Simulation summary

## a-Si3N4 surface at coverages of 4.3 nm⁻² for NH2 and 4.3 nm⁻² for NH, etch step (*N)SiF3 + HF(g) + H2O(g) → *NH + H2O(g) + SiF4(g) (HF breaking the last Si-N back bond, with H2O as the proton's relay; once the site has reacted with 2 HF; the site also has a dative bond to *NH2), Si site, nearest neighbors before the step: F 1.61 Å, F 1.61 Å, F 1.63 Å, N 1.72 Å, N 2.15 Å, bond broken: 1.72 Å, cell area: 1.16 nm²
transition-state theory on HSE06-D3(BJ)//r2SCAN+rVV10 with a CCSD(T) cluster correction results
remark: r2SCAN+rVV10 missed its lab check on barriers; a higher saddle may lie on the way; its edge-sharing tetrahedra may be unusually reactive; one patch of a glass that a learned potential made; one site of one small amorphous model; the surface is metastable, as it has a lower form
log10 of the rate constant of crossing the barrier in s⁻¹ (from the adsorbed state, 25 °C): -18.0
log10 of the rate constant of crossing the barrier in s⁻¹ (from the adsorbed state, 250 °C): -5.5
log10 of the rate constant of crossing the barrier in s⁻¹ (from the adsorbed state, 600 °C): 1.1

## vitreous Y2Si2O7, reaction Y-O + NH3 → Y-NH2 + H-O of one molecule with one Y-O bond, one typical site with d(Y–O) = 2.37 Å, CN(attacked Y) = 7 O, CN(leaving O) = 1 Si + 2 Y, angles at O = 87° and 129° to this bond
r2SCAN+rVV10 results
remark: this method missed its lab check on reaction energies; a learned potential made the glass; other bonds change too; the search is unsure in glasses with a metal; the attacked bond doesn't fully break
free energy of reaction (each gas at 1 bar, 25 °C): 2.44 eV
free energy of reaction (each gas at 1 bar, 400 °C): 3.09 eV
free energy of reaction (each gas at 1 bar, 900 °C): 3.92 eV

## CoSi2 [Fm-3m], La migration by the vacancy mechanism, on Si's site, paired with a vacancy of Si, rich limits set by the pure elements or spontaneous vacancies, ignoring other compounds
DFT (r2SCAN) results
remark: this method missed its lab check; a structure wasn't relaxed in its final electronic state; an upper bound; diffusion in real samples may be far faster
activation energy of diffusion with equilibrium vacancies (Co-rich): 1.33 eV
activation energy of diffusion with equilibrium vacancies (Si-rich): 1.95 eV

## reaction Cu(CH3CH(CH2)CH3)* + H* → Cu* + CH3CH(CH3)CH3* on Al/Cu-terminated η2-CuAl(001) (axes b < c < a)
RPBE//rev-vdW-DF2 results
remark: a lower minimum lies just before the saddle
activation barrier from the separately adsorbed reactants: 0.94 eV

## cubic boron nitride, vanadium substituting for B, spin state with total moment 0 μB for defect charge +2 and 1 μB for defect charge +1
HISS results
mass-weighted displacement ΔQ between the charge states (+2/+1): 0.56 amu^½ Å
largest displacement of an atom between the charge states (+2/+1): 0.05 Å

## Ge(OH)3–OGe(OH)3 + H3O⁺(aq) (Ge–O acid hydrolysis, GeO2 cluster model), explicit solvation by 4 further H2O, 1 mol dm⁻³ etchant, by an associative mechanism
B3LYP-D4/C-PCM results
remark: this method missed its lab check; probably too high, as the hydronium must stay beside the bond
Gibbs energy rise at 25 °C (between the two points that set ωB97M-V's barrier): 33.8 kJ/mol

## reaction IrCp(CO)2* → Ir(CO)2* + (Cp)* on Ir(111) precovered with 3.7 NH per nm², slab cell with a surface area of 1.61 nm²
optB88-vdW//rev-vdW-DF2 results
remark: the same calculation in rev-vdW-DF2 missed its lab check on clean surfaces' barriers; the layer has a lower arrangement that the search missed; the search may have missed a lower arrangement of the layer
energy of the transition state relative to the gas-phase reactant: -2.40 eV
energy of the transition state less that on the clean surface, both relative to the gas: 0.61 eV

## palladium [Fm-3m], vacancy-trapped iodine
PBEsol on rescaled r2SCAN geometries results
remark: not checked against measurements; run without spin, though r2SCAN would give the crystal moments; the small cell strains the interstitial, raising its energy
log10 of the vacancies per host atom needed to trap half of the I (100 °C): -77.7
log10 of the vacancies per host atom needed to trap half of the I (400 °C): -43.1
log10 of the vacancies per host atom needed to trap half of the I (800 °C): -27.0

## MoSi2 [I4/mmm], Re migration by the vacancy mechanism, on Mo's site, paired with a vacancy of Mo, rich limits set by the pure elements or spontaneous vacancies, ignoring other compounds
PBEsol on r2SCAN geometries results
remark: the same calculation in r2SCAN missed its lab check; may not be converged with the cell's size; a structure wasn't relaxed in its final electronic state; an upper bound; diffusion in real samples may be far faster
activation energy of diffusion with equilibrium vacancies (Mo-rich): 10.11 eV
activation energy of diffusion with equilibrium vacancies (Si-rich): 8.30 eV

## amorphous In-Ga oxide (In:Ga = 2:1), O atom (bonded to 2 In and 1 Ga; to 3 In and 1 Ga without the defect; 2.47 Å from the defect) at an O vacancy with one H 4.1 Å away (charge -1; as H on metal; the missing O was bonded to 1 In and 2 Ga; the metals nearest to the vacant site are In at 1.6 Å, In at 1.6 Å, In at 2.9 Å, In at 3.2 Å and Ga at 3.5 Å)
LAK on r2SCAN geometries results
remark: such values missed their lab check; a learned potential made the glass; metals trap two of the electrons, and in HSE06 such forms are almost never as stable as charge +1
quadrupole coupling C_Q of ¹⁷O: 4.52 MHz

## amorphous Ga-Zn oxide (Ga:Zn = 5:1), O atom (bonded to 3 Ga; 3.07 Å from the defect) at an O vacancy (charge +2; the missing O was bonded to 2 Ga and 1 Zn; nearest metals Ga at 1.6 Å, Ga at 2.4 Å, Zn at 2.8 Å, Ga at 3.4 Å and Ga at 3.6 Å)
LAK on r2SCAN geometries results
remark: such values missed their lab check; a learned potential made the glass
quadrupole coupling C_Q of ¹⁷O: 4.12 MHz

## NH2 adlayer on the Al/Ru-terminated RuAl(110) surface, slab cell with a surface area of 1.01 nm²
rev-vdW-DF2 results
remark: not checked against measurements
mean formation energy per adsorbate (1.0 per nm², against NH3(g) and H2(g)): -0.64 eV
mean formation energy per adsorbate (3.9 per nm², against NH3(g) and H2(g)): -0.54 eV
mean formation energy per adsorbate (5.9 per nm², against NH3(g) and H2(g)): -0.50 eV
mean formation energy per adsorbate (7.9 per nm², against NH3(g) and H2(g)): -0.46 eV
mean formation energy per adsorbate (9.9 per nm², against NH3(g) and H2(g)): -0.39 eV
mean formation energy per adsorbate (11.8 per nm², against NH3(g) and H2(g)): -0.34 eV